Calculated properties

With HSE06 hybrid DFT, we obtain for the (010) surface of CuNi3Sn2Sb (space group Cm) (6.0 Å film) a N(E) within ~0.2 eV of E<sub>F</sub> of 0.357 states/eV per atom.